With DD-PBE0 on HSE06 geometries, we obtain for Mo_{Ge} in alpha-germanium (at the measured lattice, charge 0, spin 1, about Td symmetry, nucleus: Ge with 3 Ge at 2.45 Å and 1 Mo at 2.49 Å, 2.49 Å from the atom with the most spin, mean of 4 alike) (remark: the isotropic part lacks core polarization) an isotropic component of the germanium-73 hyperfine tensor of 13.7 MHz and a b(⁷³Ge) (hyperfine tensor with A∥ = a + 2b) of 0.76 MHz.